DFT results

Q: What does PBE0-1/3 give for AgCuBi2Se4 [I-4] (at 4 GPa)?
A: The calculated band-gap energy is 2.18 eV.

Q: What does DFT-PBEsol give for Rb2LiAlF6 [P-3m1] (-3% biaxial strain in the (11-20) plane)?
A: The calculated band-gap energy is 7.29 eV.

Q: What does TASK give for Mg2HfO4 [C2/m] (-0.75% biaxial strain in the (100) plane)?
A: The calculated band-gap energy is 5.90 eV.

Task: estimate the AM05+U result for Zn4SSe2Te [I-42m] (-3% uniaxial strain along [001]).
Answer: calculated band-gap energy 1.82 eV